[AM05] NiSO4·H2O (C2/c): spin moment per Ni atom = 1.56 μ_B
[LAK] double perovskite barium nickel tungstate: spin moment per Ni atom = 1.72 μ_B [observed: ordered moment = 2.3 μB (perovskite, for Ni, neutron diffraction)]
[revPBE] Yb2Ni12P7 (P-6): spin moment per Ni atom = 0.00 μ_B
[r²SCAN0] Ni (Fm-3m): spin moment per Ni atom = 0.94 μ_B [observed: ordered moment = 0.6 μB (fcc, for Ni, 0 K, neutron diffraction)]